N diffusion in bulk fcc Rh by RPBE (remark: the same calculation in r2SCAN missed its lab check) -> migration barrier of the interstitial N 1.13 eV
diffusive transport of nitrogen along the Σ3[1-10](112) symmetric tilt GB in molybdenum (bcc) by r2SCAN (remark: this method missed its lab check) -> migration activation energy Em of the N interstitial along [1-10] 1.66 eV, migration activation energy Em of the N interstitial along [11-1] 1.79 eV
N diffusion along the (11-21)[1-100] symmetric tilt grain boundary in hcp Ru by RPBE (remark: the same calculation in r2SCAN missed its lab check) -> migration activation energy Em of the N interstitial along [1-100] 0.83 eV, migration activation energy Em of the N interstitial along [11-2-6] 0.83 eV